HSE predicts that a platinum atom occupying a zirconium lattice site (Pt_Zr) in m-zirconia (spin-1/2 center with charge -3 and roughly C1 symmetry) (remark: this charge is never the stable one) has a total spin population on the O atoms of 0.29 electrons, a total spin population on the Pt atoms of 0.64 electrons and a total spin population on the Zr atoms of 0.06 electrons.
r²SCAN on HSE06 geometries predicts that a ruthenium atom occupying a zinc lattice site (Ru_Zn) in wurtzite zinc oxide (charge state 0, S = 2, approximately Cs symmetry) has a total spin population on the O atoms of 0.72 electrons, a total spin population on the Ru atoms of 3.18 electrons and a total spin population on the Zn atoms of 0.10 electrons.